a-Si0.54Mg0.28B0.18Ox was studied in r2SCAN (remark: a learned potential made the glass), where its static dielectric constant equals 5.39.
a-Ge–As–Se–S (48 at.% Ge, 5 at.% As, 22 at.% Se and 25 at.% S) was studied in r2SCAN with HSE06's shift (remark: a learned potential made the glass; this method failed a lab check: Tauc gap, between like materials), where its computed Tauc gap equals 0.965 eV.
Within r2SCAN+rVV10, amorphous Ge24In19Te57 (remark: a learned potential made the glass) is found to have a density of 5.684 g/cm³, a Young's modulus of 28.5 GPa, a mean coordination of 3.13, a mean bond length of 2.804 Å and a formation energy of -0.123 eV/atom.
a-Ge–Sb–Se (6 at.% Ge, 34 at.% Sb and 60 at.% Se) was studied in r2SCAN with HSE06's shift (remark: a learned potential made the glass), where its refractive index at 1550 nm equals 3.156.
a-Hf0.35Ta0.35Al0.3Ox was studied in r2SCAN (remark: a learned potential made the glass), where its static dielectric constant equals 15.9.
amorphous In66Zn16Ga11Sn7 oxide was studied in r2SCAN with HSE06's shift (remark: a learned potential made the glass), where its refractive index at 633 nm equals 2.115.
a-Si-Al-Ca-O-N (cation ratio Si:Al:Ca = 60:23:17, N/(N+O) = 0.59) was studied in r2SCAN with HSE06's shift (remark: a learned potential made the glass), where its computed Tauc gap equals 5.11 eV and its refractive index at 633 nm equals 1.857.
Within r2SCAN, Fe–B–P amorphous alloy (68 at.% Fe, 14 at.% B and 18 at.% P) (remark: a learned potential made the glass) is found to have a density of 6.873 g/cm³, a mean coordination of 11.8, a mean bond length of 2.472 Å and a formation energy of -0.111 eV/atom.